First-principles data

Compound, Symmetry, Case, Theory, Calculated band gap [eV]
Ga4SrO7, "C2/c, #15", -, GGA-PBEsol, 2.58
Rb4HCl3, "Cmmm, #65", 8 GPa, HSE, 5.21